Computed values

We ran PET-MAD-S 1.6 (machine-learned potential) on W<sub>2</sub>Nb [Fd-3m] and found that its polycrystalline shear modulus in the Voigt-Reuss-Hill approximation is 111.2 GPa, its Young's modulus E in the Hill approximation is 286.9 GPa, its C11 is 344.7 GPa, its C12 is 170.0 GPa, its C44 is 130.6 GPa and its polycrystalline Poisson's ratio ν (Hill average) is 0.290. When Ni<sub>4</sub>Fe<sub>3</sub>Cr<sub>2</sub> [C2/m] is calculated with SevenNet-l3i5 (machine-learned potential), the polycrystalline shear modulus in the Voigt-Reuss-Hill approximation is 50.89 GPa, the Young's modulus E in the Hill approximation is 136.7 GPa, the polycrystalline Poisson's ratio ν (Hill average) is 0.343, the longitudinal acoustic velocity (polycrystalline average) is 5.026 km s⁻¹, the polycrystalline shear wave velocity is 2.455 km s⁻¹ and the Debye temperature (elastic) is 368.5 K. When B19 PtV is calculated with DFT (r2SCAN) (remark: doubtful), the polycrystalline shear modulus in the Voigt-Reuss-Hill approximation is 96.75 GPa, the Young's modulus E in the Hill approximation is 258.3 GPa, the polycrystalline Poisson's ratio ν (Hill average) is 0.335, the longitudinal acoustic velocity (polycrystalline average) is 5.178 km s⁻¹, the polycrystalline shear wave velocity is 2.580 km s⁻¹ and the Debye temperature (elastic) is 357.1 K. When Ga<sub>3</sub>Cr<sub>4</sub>Hf [P4/mmm] is calculated with PET-OMat-S (machine-learned potential), the polycrystalline shear modulus in the Voigt-Reuss-Hill approximation is 57.87 GPa, the Young's modulus E in the Hill approximation is 148.1 GPa, the C11 is 165.1 GPa, the C12 is 107.3 GPa, the C13 is 74.54 GPa and the C33 is 167.4 GPa. When Sn<sub>2</sub>Zn<sub>2</sub>Ag<sub>4</sub>SOTe<sub>6</sub> [Cm] is calculated with MACE-MPA-0 (machine-learned potential), the polycrystalline shear modulus in the Voigt-Reuss-Hill approximation is 11.70 GPa, the Young's modulus E in the Hill approximation is 31.91 GPa, the polycrystalline Poisson's ratio ν (Hill average) is 0.364, the longitudinal acoustic velocity (polycrystalline average) is 3.070 km s⁻¹, the polycrystalline shear wave velocity is 1.421 km s⁻¹ and the Debye temperature (elastic) is 155.3 K. When ordered Hg<sub>0.125</sub>Mg<sub>0.875</sub>S<sub>0.75</sub>Se<sub>0.25</sub> [P3m1] is calculated with DFT-PBEsol, the polycrystalline shear modulus in the Voigt-Reuss-Hill approximation is 16.76 GPa, the Young's modulus E in the Hill approximation is 45.68 GPa, the C11 is 79.83 GPa, the C12 is 48.25 GPa and the C13 is 38.39 GPa. When HfTiNi [Pnma] is calculated with SevenNet-l3i5 (machine-learned potential), the polycrystalline shear modulus in the Voigt-Reuss-Hill approximation is 21.73 GPa, the Young's modulus E in the Hill approximation is 62.08 GPa, the polycrystalline Poisson's ratio ν (Hill average) is 0.428, the longitudinal acoustic velocity (polycrystalline average) is 4.268 km s⁻¹, the polycrystalline shear wave velocity is 1.512 km s⁻¹ and the Debye temperature (elastic) is 200.5 K. We ran MACE-MPA-0 (machine-learned potential) on Mg3MnO4 [Pmmm] and found that its polycrystalline shear modulus in the Voigt-Reuss-Hill approximation is 87.39 GPa, its Young's modulus E in the Hill approximation is 216.6 GPa, its polycrystalline Poisson's ratio ν (Hill average) is 0.239, its longitudinal acoustic velocity (polycrystalline average) is 8.102 km s⁻¹, its polycrystalline shear wave velocity is 4.745 km s⁻¹ and its Debye temperature (elastic) is 720.9 K. We ran SevenNet-0 (machine-learned potential) on Sc6Sn2O [P-3m1] and found that its polycrystalline shear modulus in the Voigt-Reuss-Hill approximation is 11.92 GPa, its Young's modulus E in the Hill approximation is 34.23 GPa, its C11 is 110.3 GPa, its C12 is 89.34 GPa, its C13 is 70.77 GPa and its C33 is 121.4 GPa. When ZnAuNi<sub>2</sub> [I4/mmm] is calculated with PET-OMat-S (machine-learned potential), the polycrystalline shear modulus in the Voigt-Reuss-Hill approximation is 46.57 GPa, the Young's modulus E in the Hill approximation is 127.0 GPa, the C11 is 207.7 GPa, the C12 is 111.5 GPa, the C13 is 143.9 GPa and the C33 is 180.6 GPa. When Nb<sub>2</sub>Hf<sub>2</sub>C<sub>3</sub> [C2/m] is calculated with PET-MAD-S 1.6 (machine-learned potential), the polycrystalline shear modulus in the Voigt-Reuss-Hill approximation is 133.9 GPa, the Young's modulus E in the Hill approximation is 326.6 GPa, the polycrystalline Poisson's ratio ν (Hill average) is 0.220, the longitudinal acoustic velocity (polycrystalline average) is 6.019 km s⁻¹, the polycrystalline shear wave velocity is 3.608 km s⁻¹ and the Debye temperature (elastic) is 501.0 K. We ran DFT (r2SCAN) on BaPbHgO2Br2 [Cm] and found that its polycrystalline shear modulus in the Voigt-Reuss-Hill approximation is 14.89 GPa, its Young's modulus E in the Hill approximation is 38.91 GPa, its polycrystalline Poisson's ratio ν (Hill average) is 0.307, its longitudinal acoustic velocity (polycrystalline average) is 2.778 km s⁻¹ and its polycrystalline shear wave velocity is 1.467 km s⁻¹.